With SevenNet-l3i5 (machine-learned potential), we obtain for a neutral lutetium antisite on the yttrium site (Lu_Y) (site 1 of 2) in La2Y2Lu2O9 in P3m1 (supercell size: 45 atoms, reference: pure elements) a formation energy of -0.17 eV.
With DFT-PBEsol, we obtain for a neutral sulfur vacancy defect (Vac_S) (4-fold site) in Chevrel-phase BaMo6S8 (supercell size: 30 atoms, reference: pure elements) a formation energy of 3.65 eV.
With PET-MAD-S 1.6 (machine-learned potential), we obtain for a neutral lanthanum vacancy defect (Vac_La) in LaIrGe3 in I4mm (supercell size: 25 atoms, reference: pure elements) a formation energy of 4.19 eV.
Calculations on a neutral silicon vacancy defect (Vac_Si) (site 2 of 6) in HfZr2TiSi8 in Cm (supercell size: 24 atoms, reference: pure elements) with DFT-PBE yield a formation energy of 1.09 eV.